crystal  space group  system  theory  remark  distance between the Ru-Ru neighbours that the load stretches most (at 25% tensile strain) [Å]  distance between the Ru-Ru neighbours that the load stretches most (at 27.5% tensile strain) [Å]  distance between the Ru-Ru neighbours that the load stretches most (at 30% tensile strain) [Å]  distance between the Ru-Ru neighbours that the load stretches most (at 32.5% tensile strain) [Å]
Ru  Fm3̄m  stretched along [100] with all other stress components relaxed to a constant 8 GPa hydrostatic pressure, stress and strain in excess of their hydrostatic values  r2SCAN  past the first instability in r2SCAN  2.942  2.974  3.008  3.041